## pristine monoclinic HfO2(-111), surface Hf atom (bonded to 6 O, and to O of the adsorbate; 1.4 Å below the adsorbate-free surface's top heavy atom; one of 2 alike) beside reacted acetic acid (split into C2H3O2 (on Hf) and H (on O)), surface concentration Γ = 0.76 nm⁻²
r2SCAN ΔSCF on r2SCAN+rVV10 geometries results
remark: its lab check passed, but had no case like this; other products may be lower; less sure for a transition metal in a compound
Hf 4f7/2 binding energy shift relative to the substrate peak: -0.01 eV
Hf 4f7/2 core-level shift excluding final-state screening, relative to the same line of the substrate: -0.10 eV
screening component of the substrate-referenced hafnium 4f7/2 binding-energy shift: 0.09 eV